Calculated properties

[r2SCAN+U] Mn2Ti3O8 (C2/m): single-axis rms displacement u_rms (Mn, 0 K) = 0.045 Å, single-axis rms displacement u_rms (Ti, 0 K) = 0.043 Å, single-axis rms displacement u_rms (O, 0 K) = 0.055 Å
[r2SCAN + SOC] BaMnS2 (P4/nmm): magnetocrystalline anisotropy coefficient = 0.12 MJ/m³, magnetic anisotropy energy (MAE) = 0.072 meV per magnetic atom
[r2SCAN meta-GGA] SrWN3 (P1): rms displacement u_rms of Sr along [100] at T = 298 K = 0.078 Å, b-axis RMS displacement of Sr at 298 K = 0.089 Å, r.m.s. amplitude of thermal vibration of Sr along the c-axis at T = 298 K = 0.085 Å, rms displacement u_rms of W along [100] at T = 298 K = 0.053 Å, b-axis RMS displacement of W at 298 K = 0.062 Å, r.m.s. amplitude of thermal vibration of W along the c-axis at T = 298 K = 0.063 Å
[r2SCAN+rVV10 with HSE06 band edges] tetragonal BiOCl (P4/nmm), Pb(Bi) center: (0/+) thermodynamic transition level below the conduction band edge = 2.77 eV
[r2SCAN meta-GGA] non-crystalline Ni–Zr–P (82 at.% Ni, 7 at.% Zr and 11 at.% P) (remark: a learned potential made the glass; the density missed its lab check): mean coordination by solid-angle shells = 11.953, mean bond length by solid-angle shells = 2.514 Å
[r2SCAN + SOC] Nb2Mn3Ge (R-3m): magnetocrystalline anisotropy coefficient = 0.35 MJ/m³, magnetic anisotropy energy (MAE) = 0.065 meV per magnetic atom
[r2SCAN meta-GGA] Sc6OsO12 (R-3), 189Os nuclear gamma resonance (NGR) spectrum: quadrupole coupling eQV_zz at the Os site = 11.98 mm/s, V_zz(Os) = 16.8 ×10²¹ V/m², η of the EFG at Os = 0.93
[r2SCAN meta-GGA] CaLa5 (P-62m): mean atoms-in-molecules (AIM) basin volume for Ca = 19.0 Å^3, mean atoms-in-molecules (AIM) basin volume for La = 42.6 Å^3
[r2SCAN+rVV10 shifted to the HSE06 gap] TlAuI3 (C2/m): direct-transition absorption onset at α = 10 × 10⁴ cm⁻¹ = 1.26 eV
[r2SCAN+rVV10 shifted to the HSE06 gap] Cs2CoVS4 (Fddd): direct-transition absorption coefficient α(589 nm) = 5.2 per μm
[r2SCAN+U shifted to the HSE06 gap] KCa2CeBr8 (P2/m): direct-transition absorption onset at α = 1 × 10⁴ cm⁻¹ = 5.86 eV, theoretical absorption onset energy minus bandgap = 1.02 eV, direct-transition absorption onset at α = 10 × 10⁴ cm⁻¹ = 7.50 eV, direct-transition absorption coefficient α(589 nm) = 0.00 per μm, ideal PCE at 0.5 μm absorber thickness (direct transitions only) = 0.0 %
[HSE06 + SOC] AuInSnSe3 (Cmcm), electrons in the conduction band: S (600 K, doping 1e+21 cm⁻³) = -70 μV/K
[HSE06 + SOC] Ca4NiO6 (R-3c), hole-type charge carriers (remark: The holes are so heavy that they may hop rather than move in bands, which the calculation assumes): S (600 K, doping 1e+18 cm⁻³) = 836 μV/K, S (600 K, doping 1e+19 cm⁻³) = 637 μV/K, S (600 K, doping 1e+20 cm⁻³) = 439 μV/K, S (600 K, doping 1e+21 cm⁻³) = 241 μV/K
[GW (G0W0@r2SCAN)] 2H-YCuO2 (P63/mmc): theoretical smallest valence-to-conduction band separation at the same k-point = 4.36 eV, theoretical band gap with SOC = 4.20 eV, theoretical SOC-corrected minimum direct gap = 4.32 eV; vs experimental value: YCuO2 (phase not stated): optical gap 3.5 eV
[r2SCAN with HSE06 band edges] La2AgP2O (C2/m), F(O) center, at the chemical potential limit most favorable to the defect (remark: further charges may be stable): formation energy ΔE_f with the Fermi level at the center of the bandgap = 0.52 eV
[r2SCAN meta-GGA] CuAuGa (I4mm): absolute value of the nuclear quadrupole coupling constant of gold = 266 MHz, highest ν_NQR(Au) = 133 MHz
[HSE06 + SOC] Ag3VO4 (C2/c): relaxation-time-normalized electrical conductivity of the undoped crystal at 900 K = 3.4e-05 ×10¹⁸ per Ω m s
[r2SCAN meta-GGA] CaMgPt2Ga (I-4m2): V_zz(Pt) = -24.5 ×10²¹ V/m², η of the EFG at Pt = 0.47
[HSE06 + SOC] Ag3VSe3S (R3m) (remark: The electrons are so heavy that they may hop rather than move in bands, which the calculation assumes): undoped electrical conductivity over relaxation time along the a axis at 900 K = 0.0014 ×10¹⁸ per Ω m s, undoped conductivity σ along lattice vector c divided by scattering time τ at 900 K = 0.0015 ×10¹⁸ per Ω m s
[r2SCAN+rVV10] Cs2US2Cl2 (I4/mmm): formation enthalpy = -2.06 eV/atom
[r2SCAN meta-GGA] NiPd2Pt (P4/mmm): η of the EFG at Pd = 0.27
[r2SCAN meta-GGA] Mg4Au2Ga (R-3m): V_zz(Au) = -0.74 ×10²¹ V/m², η of the EFG at Au = 0.00, absolute value of the nuclear quadrupole coupling constant of gold = 9.82 MHz, highest ν_NQR(Au) = 4.91 MHz
[r2SCAN meta-GGA] Sr3PtGe3 (C2/m): V_zz(Pt) = 15.2 ×10²¹ V/m², η of the EFG at Pt = 0.07
[r2SCAN + SOC] Sc5MnIr6 (Immm): magnetocrystalline anisotropy coefficient = 0.17 MJ/m³, magnetic anisotropy energy (MAE) = 0.21 meV per magnetic atom, anisotropy field = 1.6 T, dimensionless magnetic hardness (κ) = 1.68